At the r2SCAN+rVV10 level, one cesium atom on an unsupported 1H-WSe2 monolayer with two neighbouring selenium vacancies on the upper side (where it lands from above, in a periodic sheet of 79 atoms) shows a HOMO level, with the atom-side vacuum level as zero of -3.89 eV and an ε_LUMO relative to E_vac on the atom's side of -3.42 eV.